compound; symmetry; theory; remark; result
Sc2InAl3N6; Cm; GGA-PBEsol; -; formation energy -1.2 eV per atom
Sc2Ge2O5; P-3m1; rVV10; without LO-TO splitting; highest zone-center phonon 517 cm⁻¹